With RPBE//rev-vdW-DF2, we obtain for an adlayer of CH on Si-terminated hexagonal MoSi2(10-11) (1.07 nm² cell) (remark: not checked against measurements) an average formation energy per adsorbate at a coverage of 0.9 nm⁻², relative to gas-phase CH$_4$ and H$_2$ of 1.36 eV, an average formation energy per adsorbate at a coverage of 3.7 nm⁻², relative to gas-phase CH$_4$ and H$_2$ of 1.44 eV and an average formation energy per adsorbate at a coverage of 5.6 nm⁻², relative to gas-phase CH$_4$ and H$_2$ of 1.52 eV.

With scalar-relativistic LDA, we obtain for a pair of neutral Ru and Bi atoms in vacuum (lowest electronic state found, head-on collision, by centre-of-mass energy) (remark: not checked against measurements) a classical turning point at 300 eV of 1.005 Å, a classical turning point at 1000 eV of 0.753 Å and a classical turning point at 3000 eV of 0.553 Å.

Calculations on the asymmetric 46.4° grain boundary (12 -11 5)/(16 -3 -5) (Σ29) in fcc Al with PBEsol + Landauer transport (remark: the same calculation in r2SCAN missed its lab check; a lower structure may exist) yield a specific resistance of 0.290 fΩ m², a mean electron reflection probability for incidence from the (12 -11 5) grain of 29.0 %, a mean electron reflection probability for incidence from the (16 -3 -5) grain of 31.6 % and a Landauer conductance per unit area of 1.044 ×10¹⁵ S/m².

With ωB97M(2)//PBE0-D3(BJ), we obtain for the gas-phase reaction Cu3Cl3 → 3 CuCl (remark: not checked against measurements) a 298 K dissociation enthalpy of 585.4 kJ mol⁻¹.

With transition-state theory on rev-vdW-DF2//r2SCAN+rVV10, we obtain for MoCl5 adsorbed on a full inhibitor layer of butanoic acid (bound by nPrCOOH + OH* → C4H7O2* + H2O; 4.5 per nm²) on amorphous Al$_2$O$_3$ with 7.2 OH per 100 Å² of surface (1.11 nm² cell, gas at 10 Pa) (remark: not checked against measurements; one patch of a glass that a learned potential made; the slab has a lower form; with estimated vibrations) a log10 of the equilibrium fractional coverage of the molecular (non-dissociated) precursor state at 400 °C, ignoring its reactions of -9.7.

With r2SCAN with half a core hole, we obtain for an O atom (neighbours Ga at 1.82 Å (which has 4 O), Zn at 1.96 Å (5 O), Zn at 1.98 Å (4 O)) in amorphous InGaZnO$_4$ (a-InGaZnO$_4$) (defect-free, quenched sample 8, rearranged to a lower form, 1 eV broadening, energy scale calibrated to ZnO's measured peak) (remark: such values missed their lab check; a learned potential made the glass) an O K-edge absorption onset at a cross section of 0.25 Mb of 531.92 eV, an O K-edge XAS centroid (528–548 eV) of 538.79 eV, a location of the 1st of 3 maxima in the O K-edge absorption cross-section of 535.3 eV, an energy of the 2nd of 3 maxima in the oxygen K-edge X-ray absorption spectrum of 538.4 eV and an O K-edge absorption peak energy (3rd of 3 peaks) of 542.0 eV.

With rev-vdW-DF2//r2SCAN+rVV10, we obtain for the etch step (*O)2Si(OH)2 + HF(g) + HF(g) → (*O)2SiF(OH) + HF(g) + H2O(g) (HF replacing OH, with a second HF as the proton's relay) on hydroxylated α-quartz SiO$_2$(0001) surface with a geminal silanol density of 9.7 OH/nm² (1.44 nm² cell) (remark: r2SCAN+rVV10 missed its lab check on barriers) an activation barrier relative to the adsorbed state of 0.66 eV, an E$_{TS}$ − E$_{separated}$ reactants of -0.24 eV, a backward barrier from the adsorbed product state of 0.97 eV and an overall activation energy with desorption included, taken as the largest climb from any state to a later one of 1.15 eV.

Calculations on the perfect screw dislocation in AlP (F-43m) (Burgers vector 1/2⟨110⟩, line along ⟨110⟩, core structure: glide set, reconstructed with a double period, dipole array with cores 19 Å apart) with DFT (r2SCAN) (remark: this method missed its lab check) yield a relative core energy ΔE$_{core}$ (vs the r2SCAN ground-state core) of 0.039 eV/Å.